Simulation summary

Formula & Symmetry & System & Theory & Remark & Result \\
\hline
SrAl2S4 & I422 & +0.8% biaxial strain in the (110) plane & HSE06 & - & calculated bandgap energy 5.0 eV \\
Li2VI3F & Immm & - & PBEsol & - & mean atomic volume 25 Å3/atom \\
CdPtF$_6$ & R$\bar{3}$, No. 148 & - & HSE06 & - & calculated bandgap energy 4.4 eV \\
Sn2GeC5 & P3m1 & - & PBEsol & - & mean atomic volume 12 Å3/atom \\
Ga$_2$AlPSb$_2$ & P3m1, No. 156 & - & HSE06 & - & mean atomic volume 26 Å3/atom \\
Cu$_2$CdSiSe$_4$ & Pmn2$_1$, No. 31 & under uniaxial strain of +3% in the [010] direction & HSE06 & - & calculated E$_g$ (direct) 1.570 eV; energy relative to the unstrained structure 4.033 meV per atom; uniaxial stress (tension positive) 1.891 GPa \\
MgCdZn$_4$S$_6$ & Pmm2, No. 25 & - & r2SCAN & - & E$_{form}$ -1.1 eV per atom \\
Rh$_2$Zr$_3$Cd & Fmmm, No. 69 & - & HSE06 & - & E$_{form}$ -0.3 eV per atom \\
Na$_3$TeF & Pm$\bar{3}$m, No. 221 & under uniaxial strain of +2.4% in the [111] direction & PBEsol & - & total (electronic + ionic) dielectric constant 11 \\
BeCd$_5$Te$_6$ & R3, No. 146 & - & PBEsol & - & C$_{13}$ 27.20 GPa; C$_{33}$ 76.81 GPa; C$_{44}$ 13.61 GPa; Poisson's ratio (Hill) 0.331; polycrystalline P-wave velocity 3.306 km/s; transverse acoustic velocity v$_T$ in polycrystalline form 1.661 km/s \\
Mg$_2$CoSn & P6$_3$/mmc, No. 194 & - & HSE12s & - & wavenumber of the lowest-lying optical phonon at the Brillouin zone centre (negative if imaginary) 85.35 cm-1 \\
In3GaTe2SeS & Cm & +4.5% shear strain between [001] and [010] & HSE06+D3(BJ) & - & wavenumber of the lowest-lying optical phonon at the Brillouin zone centre (negative if imaginary) 39.97 cm-1 \\
Ga$_3$Al$_2$AsSb$_4$ & Imm2, No. 44 & - & HSE06 & without LO-TO splitting & highest optical phonon frequency at Γ 350 cm-1 \\
CaZnN & P4$_2$/mmc, No. 131 & - & SevenNet-l3i5 (machine-learned potential) & - & mean atomic volume 16 Å3/atom \\
Lu$_2$Sc$_4$TaO$_{12}$ & P1, No. 1 & - & r2SCAN & doubtful: the average over energy may be far from the value at the Fermi level itself, and can even change the other way & N(E) within ~0.4 eV of E$_F$ 0.551 states/eV per atom \\
Cu (copper) & - & - & HSEsol & - & N(E) within ~0.2 eV of E$_F$ 0.219 states/eV per atom; mean Fermi speed 14.86 10⁵ m/s \\